DFT results

PBEsol+DMFT gives Co<sub>3</sub>Ir<sub>4</sub>Ru<sub>2</sub> [Imm2, #44] a calculated bandgap energy of 0.00 eV. DD-RSH-CAM predicts that AsAu<sub>2</sub>O<sub>8</sub>P [P-4, #81] has a calculated bandgap energy of 4.67 eV. hybrid DFT (HSE06) gives BiInSe<sub>2</sub>(11-20) surface [R3m, #160] (4.2 Å slab) a calculated bandgap energy of 2.21 eV. hybrid DFT (HSE06) gives InNZr<sub>2</sub> [R-3m, #166] a calculated bandgap energy of 0.00 eV. r2SCAN+D3(BJ) gives a sheet of AsCuF<sub>5</sub> [C2/c, #15] (2-layer) (remark: not the ground state) a calculated bandgap energy of 1.41 eV. optB88-vdW predicts that Al<sub>3</sub>PdSr [I4mm, #107] has a calculated bandgap energy of 0.00 eV. hybrid DFT (HSE06) gives Ag<sub>2</sub>Pd<sub>5</sub>Zr(100) surface [I4/mmm, #139] (6.0 Å slab) a calculated bandgap energy of 0.00 eV. hybrid DFT (HSE06) predicts that Hg2Zn3CdS2Se4 [P1] has a calculated bandgap energy of 1.34 eV. DFT (r2SCAN) gives the (110) surface of ZrRhAs [F-43m] (6.4 Å film) a calculated bandgap energy of 0.00 eV. HSE12s gives SiV<sub>5</sub>(010) surface [Cmmm, #65] (6.1 Å slab) a calculated bandgap energy of 0.00 eV. HSE06+D3 gives a sheet of AlAsSSi [P3m1, #156] (1 monolayer) a calculated bandgap energy of 2.44 eV. When O2Sn (P42/mnm) is measured, the band gap is 3.6 eV (n-type). HISS predicts that O<sub>2</sub>Sn(001) surface [Pnma, #62] (5.6 Å slab) has a calculated bandgap energy of 3.74 eV. DSH gives BiMo<sub>4</sub>N<sub>12</sub>Y<sub>3</sub> [C2, #5] a calculated bandgap energy of 2.35 eV. GAM gives MgSe<sub>2</sub>Zn(100) surface [Pna2<sub>1</sub>, #33] (10.6 Å slab) a calculated bandgap energy of 2.27 eV. r2SCAN+rVV10 gives Cr<sub>5</sub>Os<sub>2</sub>S<sub>8</sub>W [P1, #1] a calculated bandgap energy of 0.00 eV. HSE06+D3 gives Sb4STe5 [Cm] a calculated bandgap energy of 0.39 eV. SOGGA11-X predicts that AsP<sub>2</sub>Sr [P-1, #2] has a calculated bandgap energy of 2.72 eV. DFT (PBEsol) predicts that the (10-10) surface of Mg3Sc3CuGe2 [P-62m] (12.1 Å film) has a calculated bandgap energy of 0.00 eV. r2SCAN+D3(BJ) gives In<sub>2</sub>Se<sub>5</sub> [C2/m, #12] a calculated bandgap energy of 1.08 eV. DFT (LDA) gives Ag<sub>5</sub>Sc<sub>4</sub>Zr(110) surface [P4/mmm, #123] (9.5 Å slab) a calculated bandgap energy of 0.00 eV. hybrid DFT (HSE06) gives Ga<sub>3</sub>N<sub>2</sub>P(10-10) surface [P31m, #157] (10.2 Å slab) a calculated bandgap energy of 2.23 eV. HSE06+D3(BJ) gives a sheet of Hf2Ti2VSe10 [C2/m] (2 layers) a calculated bandgap energy of 0.00 eV. hybrid DFT (HSE06) gives the (101) surface of Ru2CoAl3 [P4/mmm] (13.9 Å film) a calculated bandgap energy of 0.00 eV. SOGGA predicts that PtSnY(10-10) surface [P-62m, #189] (12.9 Å slab) has a calculated bandgap energy of 0.00 eV. hybrid DFT (HSE06) gives Nb<sub>2</sub>O<sub>8</sub>RuW(010) surface [Cmmm, #65] (10.3 Å slab) a calculated bandgap energy of 0.00 eV. DFT (r2SCAN) predicts that Cu<sub>3</sub>Ni<sub>7</sub> [C2/m, #12] has a calculated bandgap energy of 0.00 eV. hybrid DFT (HSE06) gives CoMoTiV(110) surface [F-43m, #216] (6.3 Å slab) a calculated bandgap energy of 0.00 eV. DFT (PBEsol) gives AsMn<sub>2</sub>V(110) surface [Fm-3m, #225] (4.0 Å slab) (remark: doubtful) a calculated bandgap energy of 0.00 eV. DFT (PBEsol) predicts that In<sub>3</sub>Te(110) surface [Pnma, #62] (8.8 Å slab) has a calculated bandgap energy of 0.00 eV. r2SCAN+D4 predicts that CdHg<sub>2</sub>Se<sub>5</sub>Zn<sub>2</sub>(100) surface [I-4m2, #119] (4.2 Å slab) has a calculated bandgap energy of 1.76 eV. hybrid DFT (HSE06) predicts that RhSc<sub>2</sub>Zn(110) surface [Fm-3m, #225] (4.6 Å slab) has a calculated bandgap energy of 0.00 eV. optPBE-vdW gives CoRhTaZn(110) surface [F-43m, #216] (8.5 Å slab) a calculated bandgap energy of 0.00 eV.